Pt3Au (Pm-3m) by AM05 => DOS near EF (about ±0.2 eV) 1.053 states/eV per atom, Fermi velocity averaged over the Fermi surface 4.028 10⁵ m/s, Hill-averaged shear modulus GH 66.04 GPa, modulus of elasticity (Hill average) 182.3 GPa, elastic tensor component C11 311.7 GPa, elastic tensor component C12 224.7 GPa